Compound	Space group	System	Theory	Result
Nb3WFe2	P4/mmm, no. 123	alternating spin-up and spin-down (100) planes	DFT-LDA	mean density of states in a window of roughly ±0.4 eV centred on EF 1.019 states/eV per atom; largest on-site spin moment 0.862 μ_B
Zn2Bi2O7	C2/m	-	GGA-PBEsol	mean density of states in a window of roughly ±0.4 eV centred on EF 0.386 states/eV per atom